According to GW (G₀W₀@r²SCAN), Sm2Ti2O7 [Fd-3m] (remark: 4f levels left out) has a calculated direct band gap of 4.79 eV, a Z factor at the valence band edge of 0.74 and a quasiparticle weight at the conduction band minimum of 0.73. In experiments on it, the band gap is 3.5 eV.
According to r²SCAN+rVV10, Tl₂CuI₂F₂ [P1̄] has a valence band DOS mass of 2.2 m_e, a VB effective density of states at 300 K of 8e+19 per cm³ and a splitting between the top valence band and the next same-spin band of 0.03 eV.